{"compound": "wurtzite GaN", "space_group": "P63mc", "system": "B on Ga's site next to Mn on Ga's site, charge +2, spin 1, about Cs symmetry", "method": "PBEsol on HSE06 geometries", "net spin on all the B atoms [electrons]": 0.00, "net spin on all the Ga atoms [electrons]": 0.12, "net spin on all the Mn atoms [electrons]": 1.74, "net spin on all the N atoms [electrons]": 0.14}
{"compound": "monoclinic zirconium oxide", "system": "N_O center, oxygen site having 3 zirconium neighbours, mean distance 2.09 Å, excess of spin-up over spin-down worth 1 μB at charge +4 and 0 μB at charge +3, charge +3 relaxed to a metastable form", "method": "r2SCAN", "remark": "it has rearranged away from the named sites; one charge is never the lowest (negative U); other motions may carry the capture; from an extrapolated curve; such barriers missed their lab check, and real ones can be far lower", "Marcus capture barrier (electron capture at charge +4) [eV]": 0.37}
{"compound": "polar tetragonal (P4mm) PbZr0.5Ti0.5O3(001) slab between the (001) faces of two short-circuited gold electrodes", "system": "17 cation planes thick, ending in PbO, ordered alloy, fcc Au strained to fit the film, abrupt single-domain model", "method": "PBEsol with a finer k-mesh on r2SCAN+rVV10 geometries", "remark": "the same calculation in r2SCAN+rVV10 missed its lab check; includes any change in the interface's bonding", "change in the electron barrier on polarization switching (pointing away from the electrode minus toward it) [eV]": 1.08}
{"compound": "wurtzite ZnS with Mg on 33.3% of the cation sites", "system": "stress-free, one quasi-random Zn32Mg16S48 cell", "method": "r2SCAN+rVV10", "volume per cation site [Å³]": 40.77, "c/a ratio": 1.631, "mean internal parameter u": 0.3758}
{"compound": "isolated Mn adatom on single-layer MoTe2", "method": "rev-vdW-DF2", "remark": "the same calculation in r2SCAN+rVV10 missed its lab check on metal adatoms; a closer site of lower spin may have been missed", "adsorption energy from the free atom (negative if bound) [eV]": -0.704}
{"compound": "amorphous indium gallium zinc oxide with an atomic ratio of In:Ga:Zn = 3:2:1", "system": "Zn atom (neighbours O at 1.98, 2.01, 2.09 and 2.28 Å; H at 1.74 Å; nearest metal Ga at 3.19 Å; 1.74 Å from the defect) at an O vacancy with one H 2.8 Å away (charge 0; as H on metal; the missing O was bonded to 1 In, 1 Ga and 2 Zn; the metals nearest to the vacant site are Ga at 2.0 Å, In at 2.0 Å, Zn at 2.2 Å, Zn at 2.5 Å and In at 3.6 Å)", "method": "HSE06 on r2SCAN geometries", "remark": "a learned potential made the glass; it may ionize in a larger cell; this form is never the stable one in HSE06", "net s spin on the atom (in its PAW sphere) [electrons]": -0.003, "net p spin on the atom (in its PAW sphere) [electrons]": 0.002, "net d spin on the atom (in its PAW sphere) [electrons]": 0.009}
{"compound": "amorphous SiO2 with 4.1 OH per nm²", "system": "band of the symmetric C-H stretch of CH3 bonded to C (mixed with the symmetric C-H stretch of CH2 bonded to two C; one mode per cell) at the reacting site before the step O-H* + O-Si(nPr)Cl2* → (O)2Si(nPr)Cl* + HCl (earlier: Si(nPr)Cl3 binds at O-H and loses Cl as HCl), 1.5 nm² cell", "method": "PBEsol", "remark": "such values missed their lab check in r2SCAN+rVV10; one small patch, and a learned potential made the glass", "harmonic wavenumber [cm-1]": 2949}
{"compound": "near-interface Ge dangling-bond defect backed by one Ge and two O in GeO2 on Ge(001) (model 2)", "system": "1.1 Å into the amorphous GeO2 from interface 1, total charge 0, reaction: Ge-H → bare Ge + H on a nearby anion", "method": "r2SCAN", "remark": "one path at one site in one model; the products have a lower arrangement; only H's modes are counted; not checked against measurements", "zero-point correction to the forward barrier (with hydrogen) [eV]": -0.086, "zero-point correction to the forward barrier (with deuterium) [eV]": -0.061, "zero-point correction to the reverse barrier (with hydrogen) [eV]": -0.161, "zero-point correction to the reverse barrier (with deuterium) [eV]": -0.114, "zero-point correction to the reaction energy (with hydrogen) [eV]": 0.075, "zero-point correction to the reaction energy (with deuterium) [eV]": 0.053}
{"compound": "monoclinic hafnium dioxide", "space_group": "P21/c, monoclinic", "system": "Sc_Hf–Si_Hf center, charge 0, spin 1/2, about C1 symmetry, nucleus: Hf with 7 O at 2.05 to 2.24 Å, 3.1 Å from the atom with the most spin", "method": "PBEsol on HSE06 geometries", "remark": "a lower, rearranged state exists", "net spin on the atom (in its Voronoi cell) [electrons]": -0.003}
{"compound": "wurtzite aluminium nitride", "system": "Ge_Al–S_N center, lowest-energy configuration for each charge state", "method": "HSE06", "remark": "not checked against measurements", "lowest principal value of the elastic dipole (positive if it expands the crystal) (charge 0) [eV]": 20.9, "middle principal value of the elastic dipole (positive if it expands the crystal) (charge 0) [eV]": 21.7, "highest principal value of the elastic dipole (positive if it expands the crystal) (charge 0) [eV]": 26.5}
{"compound": "adsorbed Mn monomer on compressively strained Ir(111) (1.5%, biaxial)", "method": "transition-state theory on RPBE with r2SCAN+rVV10's prefactor", "remark": "not checked against measurements; only a scale, as the barrier is under 3 kT", "rate per path of hopping in the easiest direction (400 °C) [s⁻¹]": 1.5e+11}
{"compound": "(2×1) Si(100) with one hydrogen atom chemisorbed on each atom of the surface dimers", "system": "etch step H2O2(g) → H2O (near the surface, with no covalent bond to it) + O (on the site's neighbour Si and a further Si), with the surface's Si-Si parted (the first reaction of H2O2 near the Si-Si back bond of (*Si)2(*SiH)SiH; biaxially strained by -2%), simulation cell of 1.14 nm²", "method": "r2SCAN+rVV10", "change in the cell's outward dipole (at the transition state, from the surface before the step) [e Å]": -0.06}
{"compound": "additional Cl atom in a-W2N", "system": "in one cell, at the highest saddle of the easiest endless path, with nearby atoms W 2.38, W 2.39, W 2.46, N 2.54, N 2.58, N 2.63, W 2.84, W 2.89, W 2.97 Å away, without zero-point energy", "method": "PBEsol on rescaled r2SCAN geometries", "remark": "not checked against measurements; a cell of the glass isn't fully settled; the settled glass's own saddles weren't calculated, which makes the barrier unsure; an unconverged hop may be higher; for H in metallic glasses such barriers are mostly above the measured ones; a learned potential made the glass", "activation energy of permeation (per atom, from Cl2 gas) [eV]": 3.48}
{"compound": "TiRuP", "space_group": "P-62m", "system": "(10-10) top surface, current along [0001], single crystal with fully diffuse surfaces", "method": "RPBE + a Boltzmann size-effect model", "remark": "not checked against measurements; its bulk resistivity comes from a calculation that missed its lab check; the phonons aren't converged; the lattice has imaginary phonons at 295 K in one or more functionals; the mean free path is too short for Boltzmann transport to be reliable", "square-wire resistivity at 295 K (5 nm wide) [μΩ cm]": 206, "square-wire resistivity at 295 K (10 nm wide) [μΩ cm]": 202, "square-wire resistivity at 295 K (20 nm wide) [μΩ cm]": 200}
{"compound": "free-standing Hf0.5Zr0.5O2 slab (parent phase: monoclinic P21/c, orientation: (001), cation layers: 6)", "system": "Hf and Zr in alternate planes, 2×1 cell, bare, doped with 1 Ti for Hf per 53 Å² cell, dopants in the outermost cation layer at the face with the lower vacuum level before doping", "method": "PBEsol on r2SCAN+rVV10 geometries", "remark": "not checked against measurements; includes a lasting rearrangement of the host", "solution energy (taking up rutile TiO2 and giving off monoclinic HfO2) [eV per Ti]": -0.688, "change on doping in the vacuum-level step (face with the higher vacuum level before doping minus face with the lower vacuum level before doping) [eV]": -0.31}
{"compound": "gaseous NiMe2(cod)", "system": "name: (1,5-cyclooctadiene)dimethylnickel", "method": "ωB97M-V//ωB97X-D3(BJ)", "remark": "not checked against measurements", "adiabatic ionization energy (the cation is rearranged) [eV]": 4.98, "anion vertical detachment energy [eV]": 2.00}